Computed values

formula & case & theory & remark & E(+1/0) − E$_V$ in terms of the 4H-SiC valence band edge [eV] \\
\hline
near-interfacial Si-site C in the SiO$_2$/4H-SiC(11-20) system & interface 1, 2.3 Å inside the 4H-SiC & HSE06 & one site in one model; one charge is only metastable; this method missed its lab check & -0.34 \\